gallium(III) nitride [P6_3mc], wurtzite structure, in shear on (10-10) along [0001], other stresses relaxed by DFT (r2SCAN) => relative change in shear-plane spacing at 1.4% shear strain 0.0 %, relative change in shear-plane spacing at 3.5% shear strain -0.1 %, relative change in shear-plane spacing at 7% shear strain -0.2 %, relative change in shear-plane spacing at 10.5% shear strain -0.5 %, relative change in shear-plane spacing at 14% shear strain -0.8 %, relative change in shear-plane spacing at 17.5% shear strain -1.3 %
octafluorocyclobutane adsorbed on bare anatase TiO2(101), coverage 0.86 per nm², intact by rev-vdW-DF2//r²SCAN+rVV10 (remark: not checked against measurements) => adsorption energy E_ads (negative = exothermic) -0.33 eV